DFT results

HSE06 predicts that Bi2SiTe4 in R-3m, No. 166 has a computed energy gap of 0.8 eV.

r2SCAN predicts that bixbyite indium oxide has an elongation ratio of the Wulff shape of 1, a Wulff shape flatness of 1, a Wulff area fraction of the main facet family of 99 %, a ⟨γ⟩_Wulff of 1.016 J m⁻², a formation energy E_f of 5 nm NPs of -1.733 eV per atom and a Wulff crystal sphericity of 0.85.

r2SCAN gives ScZrNi2Sn2(01-12) in R3m, No. 160 (no spin) a specific surface energy of 1.6 J m⁻².

r2SCAN gives Mg4PtCu(332) in I422, No. 97 a specific surface energy of 1.1 J m⁻².

r2SCAN, with the LDA for the positron predicts that Rh2As in Pnma, No. 62 has a positron bulk lifetime τb of 111 ps.

r2SCAN gives GaAl3O6 in P-1 a mass density of 4.27 g/cm^3, a signed distance to the hull of all other phases (positive above) of 12 meV per atom and a cohesion energy of 6.06 eV per atom.

r2SCAN gives Ta4VSi3 in I4/mcm a mass density of 11.78 g/cm^3, a cohesion energy of 6.96 eV per atom and a DOS(EF) of 0.421 per eV per atom.

r2SCAN+rVV10 gives Sr3CaS4 in Cmmm, No. 65 a G-modulus of 38 GPa and a modulus of elasticity of 92 GPa.

r2SCAN predicts that L12 Pt3Ga in Pm-3m, No. 221 has a G-modulus of 87 GPa and a modulus of elasticity of 232 GPa.

HSE06 gives Cu3PS4 in Pmn21 a computed Eg^dir of 2.37 eV.

r2SCAN predicts that V20GaSi4C7 in Cmm2, No. 35 has a total magnetic moment per atom of 0.0 μB/atom.

r2SCAN predicts that Cu2MgSiSeS3(010) in Cm, No. 8 has a specific surface energy of 0.7 J m⁻².

HSE06 predicts that CaB4O6F2 in P-1, No. 2 has a computed Eg^dir of 7.80 eV.

r2SCAN gives Ba6PtAu in P-31c, No. 163 an average volume per atom of 52 Å3/atom.

HSE06 predicts that TlSmF4 in Pnma (remark: 4f levels left out) has a computed Eg^dir of 4.42 eV.

r2SCAN+U gives Bi7Cu16SeO32 in C2 (remark: the magnetic order is undecided) a total magnetic moment per atom of 0.1 μB/atom.